According to r2SCAN, Pr₂SiO₄(CN₂) [P-1] has an energy offset between the first and second valence bands of 0.15 eV.

According to r2SCAN, intermetallic CeZn₅ [P6/mmm] has an unscreened free-electron (Drude) plasma energy of 3.76 eV, a lowest unscreened intraband plasma energy over electric-field directions of 3.32 eV, a plasmonic figure of merit −ε′/ε″ at 633 nm of 0.12, a solar absorptance of an opaque sample of 39 %, a luminous transmittance of a 10 nm thick film of 20 % and an average interband ε₂ between 800 and 2500 nm of 40.

According to r2SCAN, the iron rhodium silicide Fe₂RhSi [F-43m] has a volume dependence of the magnetic moment, ∂ln m/∂ln V of 0.68 and a bulk modulus of elasticity of 222 GPa.

At the r2SCAN level, intermetallic NbNiRhPt [I-4m2] shows a heat of formation of -0.5 eV atom⁻¹.

According to r2SCAN+rVV10, the bismuth scandium indium sulfide BiScIn₂S₆ [P2₁/m] has an effective mass of electrons of 0.78 mₑ.

According to r2SCAN, intermetallic Y₂Zn₁₆Ga [R3m] has an imaginary dielectric function ε_2 (interband only) at 3 eV of 22 and an imaginary dielectric function ε_2 (interband only) at 5 eV of 5.1.

At the r2SCAN with spin–orbit coupling level, the barium cobalt copper nitride Ba₂CoCuN [P4/mmm] shows an orbital moment of Co for c-axis magnetisation of 0.038 μB and a m_orb(Co) for M ∥ a of 0.063 μB.

According to r2SCAN+rVV10, SrS₂O₆ [R3] has an effective mass of electrons of 0.90 mₑ.

According to r2SCAN, the neodymium gold arsenide NdAuAs₂ [Pnma] has a heat of formation of -0.9 eV atom⁻¹.

According to r2SCAN, intermetallic ScHfIr₆ [P4/mmm] has an average volume of scandium atoms by Bader partitioning of 8.7 Å3, an average volume of hafnium atoms by Bader partitioning of 10.8 Å3 and an average volume of iridium atoms by Bader partitioning of 17.0 Å3.

According to r2SCAN+rVV10, the cesium lanthanum uranium sulfide Cs₂La₂US₆ [C2/m] has a U 5f orbital occupancy per atom of 2.9, a normalized first moment of the occupied U 5f projected density of states about the VBM of -0.73 eV, a S 3p orbital occupancy per atom of 4.8 and a normalized first moment of the occupied S 3p projected density of states about the VBM of -2.49 eV.

At the r2SCAN+rVV10 level, Sr2SbAs2 [P4/mbm] shows an unscreened free-electron (Drude) plasma energy of 2.92 eV, a lowest unscreened intraband plasma energy over electric-field directions of 2.48 eV, a lowest plasmon energy of 1.52 eV, a width of the transparent window on the high-energy side of the plasmon of 0.00 eV, a plasmonic figure of merit −ε′/ε″ at 633 nm of 0.15 and a solar absorptance of an opaque sample of 45 %.

According to r2SCAN, MgMoPd6 [P4/mmm] has a modulus of rigidity (G) of 83.7 GPa, a Young's modulus (Y) of 217 GPa, a Poisson's ratio (μ) of 0.29, a mass per unit volume of 10.5 g/cc, a bulk modulus of elasticity of 176 GPa and a universal elastic anisotropy (A_U) of 0.39.

At the r2SCAN level, intermetallic ScCu₂Zn₄ [I4/mmm] shows a K_0 of 112 GPa.

At the r2SCAN level, Ba6Lu2Mo3O18 [R-3m] shows a m_e* (∥ ab) of 1.4 mₑ.

At the r2SCAN level, the yttrium selenide Y₄Se₇ [P-42m] shows a real part ε_1 of the complex permittivity for 633 nm light of 4.5 and an optical dielectric constant (imaginary part, 633 nm) of 1.0.

At the r2SCAN+U level, Mn2VO6 [P42/mnm] shows a Bader partial charge averaged over Mn sites of 2.05 e, a Bader partial charge averaged over V sites of 2.27 e and a Bader partial charge averaged over O sites of -1.06 e.

At the r2SCAN level, intermetallic Ta₃NiRu₂ [Cmmm] shows an imaginary dielectric function ε_2 (interband only) at 0.5 eV of 92, an imaginary dielectric function ε_2 (interband only) at 0.75 eV of 60, an imaginary dielectric function ε_2 (interband only) at 1 eV of 47, an imaginary dielectric function ε_2 (interband only) at 1.25 eV of 34, an imaginary dielectric function ε_2 (interband only) at 1.5 eV of 29 and an imaginary dielectric function ε_2 (interband only) at 2 eV of 24.

According to HSE06, the chromium titanium oxide Cr₂Ti₇O₁₇ [P-1] has a theoretical E_g of 2.8 eV.

At the r2SCAN+rVV10 level, AgIn₃Sb₂Te₂ [P-4m2] shows a B/G of 2.61, a compressional wave velocity of 3.42 km s⁻¹, a transverse acoustic velocity of 1.72 km s⁻¹, an average acoustic velocity of 1.93 km s⁻¹, a Debye temperature of 178 K and a theoretical minimum κ_L of 0.36 W/(m·K).

According to r2SCAN, intermetallic Y₁₂Fe₆In [Im-3] has a Bader partial charge averaged over Y sites of 1.17 e, a Bader partial charge averaged over Fe sites of -1.80 e and a Bader partial charge averaged over In sites of -2.52 e.

At the r2SCAN level, Ba11Ir4O24 [I41/a] shows a net magnetization of 0.0 μB per atom.

According to r2SCAN, Sc3FeCo8 [R3m] has a heat of formation of -0.2 eV atom⁻¹.

According to r2SCAN, Ba₂Mn₂P₂N [C2/m] has an average volume per atom of 21 Å^3/atom.